{"formula": "MoCl₅/NiAl(110) adsorption system with a bare substrate", "case": "associative (non-dissociative) adsorption at 1.08 nm⁻²", "xc": "r²SCAN+rVV10", "shortest Mo_ads–Ni_surf bond distance [Å]": 2.61, "shortest Cl_ads–Al_surf bond distance [Å]": 2.30, "largest change in Mo–Cl bond distance upon adsorption [Å]": 0.266}